{"formula": "Pd3Ag2Sn", "sg": "C2/m", "case": "Cd substituting for Pd (next to 6 Ag, 4 Pd and 2 Sn), 1 in 18", "xc": "r2SCAN", "a [Å]": 4.225, "lattice constant b [Å]": 12.46, "lattice parameter c [Å]": 3.801, "average nearest-neighbor distance at the 12-coordinate dopant site [Å]": 2.906, "volumetric strain based on volume per atom [%]": 0.908}
{"formula": "Ti4GaGeN2", "sg": "P-6m2", "case": "Pb substituting for Ga, 1 in 4", "xc": "r2SCAN", "remark": "doubtful", "energy of substitution [eV]": 1.27}